{"compound": "α-cristobalite SiO2(101) with 4.9 single silanols per nm²", "system": "gain peak (mostly the Se-H stretch of SeH bonded to Hf) in the infrared difference spectrum (after less before, reacting groups only, field normal to the surface, 20 cm-1 line width) of the step O-HfCl3* + H2Se → O-HfCl2(SeH)* + HCl (earlier: HfCl4 binds at O-H and loses Cl as HCl), 1.6 nm² cell", "method": "r2SCAN+rVV10", "remark": "not checked against measurements; the product may have lower forms", "gain in integrated IR intensity per cell, taken as that of one line of matching height [km/mol]": 2.4}
{"compound": "adsorbate-free Mo(110)", "system": "gain peak (mostly the N-H stretch of NH bonded to two Mo and N) in the infrared difference spectrum (after less before, reacting groups only, field normal to the surface, 20 cm-1 line width) of the step N2H4 → NHNH2* + H* (N2H4 dissociates at a bond to H), 1.1 nm² cell", "method": "r2SCAN+rVV10", "remark": "not checked against measurements; the product may have lower forms", "gain in integrated IR intensity per cell, taken as that of one line of matching height [km/mol]": 2.2}
{"compound": "hydrogen-terminated silicon (100)-(2×1) with one hydrogen atom at each end of every dimer", "system": "gain peak (mostly the C-C stretch of CH bonded to two C) in the infrared difference spectrum (after less before, reacting groups only, field normal to the surface, 20 cm-1 line width) of the step Si-H* + CoCp2 → Si-C5H5* + CoH(C5H5), 1.2 nm² cell", "method": "r2SCAN+rVV10", "remark": "not checked against measurements; the product may have lower forms", "gain in integrated IR intensity per cell, taken as that of one line of matching height [km/mol]": 1.0}